rock-salt MgS (Fm-3m) by vdW-DF3-opt2 → energy relative to the P3m1 structure -49.62 meV/atom
15R-zinc sulphide by LAK (remark: doubtful: it includes the strain energy of another functional's geometry) → energy relative to the P3m1 structure 0.94 meV/atom
PbHgSe2 (Pnma) by SCAN (remark: doubtful: it includes the strain energy of another functional's geometry) → energy relative to the P3m1 structure -6.21 meV/atom